Calculated properties

Formula; Symmetry; Case; Theory; Remark; Result
bare Cu(111); -; "surface Cu atom (bonded to 9 Cu, and to F of the adsorbate; 0.1 Å above the adsorbate-free surface's top heavy atom; one of 2 alike) beside intact adsorbed GaF3, coverage 1.14 per nm²"; r2SCAN ΔSCF on r2SCAN+rVV10 geometries; its lab check passed, but had no case like this; "Cu 2p3/2 BE (vs. E_F, one-point calibration to experiment) 932.35 eV; Cu 2p3/2 relative binding energy (substrate line set to zero) -0.46 eV; initial-state term of ΔE_B(Cu 2p3/2) relative to the substrate line -0.46 eV; Cu 2p3/2 XPS shift due to final-state effects, measured from the substrate's own peak 0.00 eV"
ordered Hf0.5Zr0.5O2; No. 7; defect pair of Mg on the Hf site and Si on the Hf site, polar orthorhombic phase, Hf and Zr in alternate (001) planes, charge -1, spin 1/2, about C1 symmetry, nucleus: Hf with 7 O at 2.04 to 2.20 Å, 2.04 Å from the atom with the most spin; DD-PBE0 on HSE06 geometries; "this charge is never the stable one; the isotropic part lacks core polarization"; "Hf-177 isotropic HFCC -25.2 MHz; dipolar ¹⁷⁷Hf hyperfine coupling constant T (A∥ = a_iso + 2T) 0.53 MHz"
Si3Ge (P-4m2) with Tl on 6.25% of the Ge sites (7.5×10²⁰ cm⁻³); -; ordered alloy, periodic array of neutral dopants, at the undoped r2SCAN lattice; r2SCAN; the same calculation in HSE06 missed its lab check; spin-orbit-induced change in the Drude effective mass of the dopant-free host with the same number of holes in rigid bands 5 %
pristine monoclinic ZrO2(-111); -; C atom (bonded to 2 H, C and S) of intact adsorbed BuSH, coverage = 0.75/nm2; HSE06 ΔSCF on r2SCAN+rVV10 geometries; "not checked against measurements; at best metastable, as a reacted form is lower"; core-level C 1s binding-energy shift (relative to C bonded to 2 H, C and S in gaseous BuSH) -0.54 eV
Hf0.5Zr0.5O2:(La,H) in the polar Pca2₁ phase, 3.12% cation-site La and 1.56% anion-site H; -; stress-free, one Zr16Hf15LaO63H SQS, homogeneous ferroelectric reversal along the tetragonal-mediated path; HSE06 on r2SCAN+rVV10 geometries; -; calculated energy band gap (at the transition state) 5.7 eV
thermal atomic layer deposition of ruthenium from Ru(acac)2(CO)2 and H2O on the Ru(10-11) surface; -; doses: 10 Pa for 2 s then 100 Pa for 10 s, with 5 s purges, acac: acetylacetonate; a mean-field microkinetic model on optB88-vdW//rev-vdW-DF2 (worse than guessing on published processes); "this model missed its lab check; the precursor already loosens a ligand as it lands; the model has no sink for the precursor's carbon, so any that stays limits growth"; minimum temperature of the ALD window, scanned from 50 to 400 °C 225 °C
polar orthorhombic (Pca21) HfO2 with Mg on 3.12% of the cation sites and W on 3.12% of the cation sites; -; stress-free, one quasi-random Hf30MgWO64 cell; r2SCAN+rVV10; -; "volume per cation 32.98 Å3; mean polar displacement of the anions from their fluorite sites 0.282 Å"
rhombohedral TiBaO3; No. 160; Pb on the Ba site; DD-RSH-CAM; a further charge may be stable; "maximum stable charge state 2 e; lower limit of the stable charge states 0.00 e"
4H-SiC; P63mc; B on Si's site next to Cl on C's site, in its lowest form at each charge; r2SCAN; not checked against measurements; "lowest principal value of the elastic dipole tensor for q = +2, E_F = E_VBM (positive = expansive) -2.9 eV; intermediate principal component of the defect elastic dipole in charge state +2, Fermi energy at the valence-band maximum, positive for a defect that expands the host 6.1 eV; maximum eigenvalue of the elastic dipole tensor P_ij for q = +2 and E_F = E_VBM (positive = expansive) 13.3 eV"
amorphous indium zinc oxide with an atomic In:Zn ratio of 5:1; -; "O atom (bonded to 3 In; 3.78 Å from the defect) at an O vacancy (charge +2; the missing O was bonded to 4 In; nearest metals In at 2.4 Å, In at 2.4 Å, In at 2.5 Å, In at 2.6 Å and Zn at 3.7 Å)"; LAK on r2SCAN geometries; "such values missed their lab check; a learned potential made the glass"; C_Q(¹⁷O) 4.14 MHz
zb-Zn0.67Mg0.33O:Ga with Ga on 4.17% of cation sites and compensating cation vacancies on 2.08%; -; no applied stress, one SQS realization with cell contents Zn29Mg16Ga2O48; r2SCAN+rVV10; -; volume per cation 23.42 Å3
GeTe; R3m; polar rhombohedral structure, in compression along [2-1-10], other stresses relaxed; r2SCAN; past the first instability in r2SCAN; "minimum phonon frequency over q-points commensurate with a small supercell at a compressive strain of 14% (excluding acoustic modes at Γ, imaginary given as negative) -0.41 THz; minimum phonon frequency over q-points commensurate with a small supercell at a compressive strain of 16% (excluding acoustic modes at Γ, imaginary given as negative) -0.70 THz; minimum phonon frequency over q-points commensurate with a small supercell at a compressive strain of 18% (excluding acoustic modes at Γ, imaginary given as negative) -1.29 THz; minimum phonon frequency over q-points commensurate with a small supercell at a compressive strain of 19% (excluding acoustic modes at Γ, imaginary given as negative) -1.23 THz"
amorphous In-Zn oxide (In:Zn = 1:5); -; Zn atom (bonded to 5 O at 1.95 to 2.49 Å), defect-free, quenched sample 6; r2SCAN with semicore states; "such values missed their lab check; a learned potential made the glass; the sign means little, as η is near 1"; ⁶⁷Zn quadrupole coupling constant (C_Q) -16.2 MHz
an O vacancy near the interface of orthorhombic Hf0.5Zr0.5O2(100) on amorphous Al2O3; -; 5.9 Å into the orthorhombic Hf0.5Zr0.5O2 from interface 1, at a site bonded to 1 Hf + 2 Zr; TASK; "one site in one model; shallow levels aren't counted; the defect moves or rebonds away from this site"; "stable charge state with the Fermi level at the VBM of orthorhombic Hf0.5Zr0.5O2 2 e; lowest-energy charge state with the Fermi level at the conduction-band minimum of orthorhombic Hf0.5Zr0.5O2 -2 e"
added Ru atom in a-SiCN:H (H content 21 at.%); -; defect charge 0, energetically preferred site of each cell, arithmetic mean over cells; r2SCAN+rVV10 on r2SCAN geometries; "not checked against measurements; the glass is a bond-switching model; charge or spin leaves the guest in some cells; an electronic state is unsure; the guest binds to a flaw of the glass in some cells; the glass settled further in some cells"; heat of solution relative to bulk Ru 0.10 eV
an extra V atom in amorphous Ru37Ta37N26; -; relaxed from the largest voids, mean over sites; RPBE on r2SCAN geometries; "the same calculation in r2SCAN missed its lab check; a learned potential made the glass; single hops understate the barrier to diffusion"; "lowest barrier for a single hop 1.50 eV; dissolution energy at the saddle point of the lowest-barrier hop, relative to bulk V 1.40 eV"
Nb2O5 (amorphous); -; reaction Nb-O + CH3OH → Nb-OCH3 + H-O of one molecule with one Nb-O bond, one bond selected for low E_TS, r = 3.39 Å, CN(attacked Nb) = 5 O, CN(leaving O) = 2 Nb, θ(Nb–O–Nb) = 113° and 134° relative to the bond; r2SCAN+rVV10; "a learned potential made the glass; other bonds change too; counted from a lower form of the glass"; ZPE(pre-reaction complex) − ZPE(free molecule) − ZPE(empty glass) 0.08 eV
gaseous CoCp(C2Me2)(CO)⁺; -; cation of: (2-butyne)(carbonyl)(cyclopentadienyl)cobalt; ωB97M-V//ωB97X-D3(BJ); -; ground-state multiplicity 2
one additional N atom incorporated in an amorphous Ru80P20 matrix; -; individual cell, minimum-energy site, local environment: Ru at 1.91, 1.91, 1.95, 1.99 Å; r2SCAN; a learned potential made the glass; "Bader charge on N -0.94 e; rough estimate of the partial volume of nitrogen 6.1 Å3; largest shift in a host atom's position (one ruthenium atom) 0.54 Å"
ordered In0.25Al0.75As; No. 215; Ni on the Al site, ordered alloy, chemical potentials referenced to the elemental phases; rev-vdW-DF2 with HSE06 band edges; not checked against measurements; "midgap formation energy 2.05 eV; equilibrium charge state for a mid-gap Fermi level -1 e"
TaB2; P6/mmm; Fe migration by the vacancy mechanism, on Ta's site, paired with a vacancy of Ta; r2SCAN; -; "Bader atomic charge of iron in the transition-state configuration 0.30 e; μ(Fe) at the transition state 1.45 μB; relaxation volume at the saddle point 0.5 Å3; minimum Fe-B distance at the transition state 2.05 Å; minimum Fe-Ta distance at the transition state 2.53 Å"
amorphous SiCN:H with a hydrogen content of 21 at.% (simulation cell Si46N32C26H28); -; reaction Si-H + HCl → Si-Cl + H2 of one molecule with one Si-H bond, at one 1.5 Å bond picked as typical, with the attacked Si bonded to H at 1.50, C at 1.78, C at 1.82 and C at 1.97 Å, and the leaving H to 1 Si, at the transition state; r2SCAN+rVV10; "the glass is a bond-switching model; other bonds change too"; "atoms-in-molecules (AIM) charge on the Si undergoing attack 2.65 e; net Bader charge on the departing H -0.10 e; Bader charge on the Cl atom of the molecule -0.72 e; net Bader charge on the transferring H 0.06 e"
the reaction AlH(CH3)2I* → Al(CH3)2I* + H* on Al/Cu-terminated η2-CuAl(001) (axes b < c < a); -; -; harmonic transition-state theory on r2SCAN+rVV10//rev-vdW-DF2; "the same calculation in rev-vdW-DF2 missed its lab check on barriers; the barrier may be too low, as DFT didn't follow the whole path"; "log10(k_1/s⁻¹), forward step, T = 200 °C 5.6; log10(k_1/s⁻¹), forward step, T = 300 °C 6.7; log10(k_1/s⁻¹), forward step, T = 400 °C 7.5; log₁₀(k_−1/s⁻¹), reverse step, per site with θ = 1 for each reacting adsorbate, T = 300 °C 7.0"
Ti2N; P42/mnm; Cd on N's site; r2SCAN; not checked against measurements; dissolution energy of Cd with bulk Cd and N2 as reference states 9.85 eV